| Compound | Symmetry | Theory | Highest spin moment of any atom [μB] |
|---|---|---|---|
| Ca1 Fe1 O8 Pt1 Sr3 | Amm2 | HSE06 | 3.600 |